First-principles data

Within HSE06 hybrid DFT, a magnesium-for-aluminum substitution (MgAl) (site 5 of 7) in Al7As6Sb [Cm] (on 1 of 21 sublattice sites) is found to have a calculated largest E_g near the Fermi energy of 1.507 eV and a calculated HOMO-LUMO energy gap ΔE_HL of 0.000 eV. A manganese-for-copper substitution (MnCu) (next to 6 Cu and 6 Ir) in Ir3PtCu4 [C2/m] (on 1 of 16 sublattice sites) was studied in vdW-DF2 (remark: doubtful), where its net spin magnetisation per cell equals 3.051 μ_B.